With ωB97M-V with measured sublimation enthalpies, we obtain for the reaction MoCp(CO)2(NO)(g) + 4 H2O(g) → Mo(s) + 7 CO(g) + 13/2 H2(g) + 1/2 N2(g) (remark: this method missed its lab check) a heat of reaction at 298 K (ΔH) of 3.70 eV.
Calculations on β-WB [Cmcm] ((110) top surface, current in that plane and perpendicular to [001], single crystal with fully diffuse surfaces) with r2SCAN + a Boltzmann size-effect model (remark: not checked against measurements; its bulk resistivity comes from a calculation that missed its lab check) yield a 295 K resistivity of a 5 nm-thick film of 20.3 μΩ-cm, a 295 K resistivity of a 10 nm-thick film of 16.4 μΩ-cm and a 295 K resistivity of a 20 nm-thick film of 14.5 μΩ-cm.
Calculations on monoclinic (P21/c) HfO<sub>2</sub> with Zr on 75% of the cation sites, the dopants successively filling adjacent cation planes perpendicular to the polar phase's b axis (Zr<sub>24</sub>Hf<sub>8</sub>O<sub>64</sub> periodic cell, no epitaxial constraint, relaxed lattice) with r2SCAN+rVV10 (remark: not checked against measurements) yield a bulk modulus K (VRH) of 174 GPa and a VRH shear modulus of 96 GPa.
With HSE06 (partly with r2SCAN force constants) + T-matrix and Boltzmann transport, we obtain for Be substituting for B in cubic boron arsenide (1×10²⁰ cm⁻³ of defects in the -1 charge state, neglecting phonon-carrier scattering) (remark: the same calculation in r2SCAN missed its lab check on dopants that give free carriers) a mean phonon-defect scattering rate at 1.5 THz (mass perturbation only) of 0.00012 ns⁻¹, a mean phonon-defect scattering rate at 2 THz (mass perturbation only) of 0.00039 ns⁻¹, a mean phonon-defect scattering rate at 3 THz (mass perturbation only) of 0.0022 ns⁻¹, a mean phonon-defect scattering rate at 4 THz (mass perturbation only) of 0.0099 ns⁻¹, a mean phonon-defect scattering rate at 6 THz (mass perturbation only) of 0.035 ns⁻¹ and a mean phonon-defect scattering rate at 8 THz (mass perturbation only) of 0.0081 ns⁻¹.
With hybrid DFT (HSE06), we obtain for Au substituting for Zr in baddeleyite (zirconia) (remark: a charge may not be stable) an emission FWHM at 300 K for hole capture in charge state -2 of 0.74 eV.
With ωB97M-V//ωB97X-D3(BJ), we obtain for the gas-phase dissociative ionization e⁻ + PH2(OMe) → PH2 + OCH3⁺ (rearranged) + 2 e⁻ (remark: not checked against measurements) a reaction threshold energy from thermochemistry at 0 K of 10.55 eV.
Calculations on the gas-phase reaction GaCl2(NEtMe) → GaHCl2 + MeN=CHMe with PBE0-D3(BJ) yield a modulus of the imaginary harmonic frequency of the transition structure of 735 cm^-1, a C···H separation in the TS structure for the bond undergoing scission of 1.647 Å, a Ga···N separation in the TS structure for the bond undergoing scission of 1.970 Å and a forming Ga-H bond length in the transition state of 1.700 Å.
Calculations on ZrO<sub>2</sub>:Si (Pca2₁, Si on 6.25% of cation sites) ((001) epitaxial film, biaxial strain of -1%, alloy modelled by one Zr<sub>30</sub>Si<sub>2</sub>O<sub>64</sub> SQS, spatially uniform switching by oxygen transit through the metal planes, via Pbcm) with DFT (LDA) (remark: not checked against measurements) yield a polarization switching barrier of 145.5 meV per formula unit, a total energy change on polarization reversal with the dopant configuration frozen of -4.4 meV per formula unit and a spontaneous polarization P<sub>s</sub> (half the switched charge along c) of 79.6 μC cm⁻².
Calculations on an O atom (bonded to 3 In and 1 Zn at 2.09 to 2.31 Å) in In-Ga-Zn oxide (amorphous, 10:1:1 metal atomic ratio) (quenched, defect-free, sample ID 4) with LAK on r2SCAN geometries (remark: such values missed their lab check; a learned potential made the glass) yield a ¹⁷O NMR quadrupolar coupling parameter C_Q of 3.04 MHz.
Calculations on the ethanol/Ti(0001) adsorption system with a clean substrate surface (non-dissociative adsorption, θ = 0.84 nm⁻²) with vdW-DF2 (remark: the same calculation in r2SCAN+rVV10 missed its lab check; at best metastable, as a reacted form is lower in r2SCAN+rVV10) yield an adsorption energy E<sub>ads</sub> (negative = exothermic) of -0.92 eV.
Calculations on bis(tert-butylimido)bis(dimethylamido)molybdenum adsorbed on a full inhibitor layer of bis(dimethylamino)dimethylsilane (bound by SiMe2(NMe2)2 + H* → SiC4H12N* + C2H7N; 1.8 per nm²) on amorphous Al<sub>2</sub>O<sub>3</sub> surface with an OH density of 7.2 nm⁻² (1.11 nm² surface unit cell, gas-phase pressure of 10 Pa) with transition-state theory on optB88-vdW//r2SCAN+rVV10 (remark: not checked against measurements; crowded by its periodic images; one patch of a glass that a learned potential made; the slab has a lower form; with estimated vibrations) yield a log10 of the equilibrium fractional coverage by the intact molecule at 250 °C, ignoring reactions of -7.4.
With DFT (r2SCAN), we obtain for Pd substituting for C in 3C-silicon carbide [F-43m] (net charge +2 e) a direction-independent on-site spring constant k of palladium of 18.1 eV/Å².
With LAK on r2SCAN geometries, we obtain for an O atom (neighbours In at 2.04 Å (which has 4 O), In at 2.20 Å (5 O), In at 2.36 Å (5 O), In at 2.47 Å (6 O); 2.14 Å from the defect) at an O vacancy (charge +1; the missing O was bonded to 2 In and 1 Ga; nearest metals In at 1.7 Å, Ga at 2.0 Å, In at 2.3 Å, In at 3.0 Å and In at 3.4 Å) in In-Ga-Zn oxide (amorphous, 3:1:1 metal atomic ratio) (remark: not checked against measurements; a learned potential made the glass; it may ionize in a larger cell; this form is never the stable one in HSE06) an isotropic ¹⁷O hyperfine constant a<sub>iso</sub> of -66.0 MHz, a ¹⁷O hyperfine coupling A<sub>xx</sub> (smallest-magnitude principal value) of -57.6 MHz, an intermediate-magnitude principal value of the ¹⁷O hyperfine tensor of -58.1 MHz and a principal ¹⁷O HFCC (largest in magnitude) of -82.4 MHz.
With PBE0-D3(BJ), we obtain for gaseous Ga(C5Me5) a Ga-C bond length (central atom to ligand) of 2.383 Å, an intrinsic atomic orbital charge on the central Ga of 0.23 e and an atoms-in-molecules (AIM) charge of the central Ga atom of 0.46 e.
Calculations on Ge on Si's site next to N on Si's site in diamond cubic Si [Fd-3m] (charge -1, atom: Si with 1 N at 1.83 Å and 3 Si at 2.35 to 2.43 Å, 1.8 Å from the defect) with HSE06 ΔSCF on r2SCAN geometries (remark: such values missed their lab check; one k-point can split like atoms by about 0.3 eV; the frozen core may make Si's shifts 10 to 20% too large) yield a ΔBE(Si 2p) vs. defect-free bulk of 0.67 eV.
Calculations on orthorhombic iridium hexafluoride with r2SCAN+rVV10//rev-vdW-DF2 (remark: not checked against measurements; open d shells are described poorly without a U) yield an enthalpy of formation at 298 K from solid Ir and F<sub>2</sub> gas at 1 bar (harmonic approximation) of -1.627 eV/atom.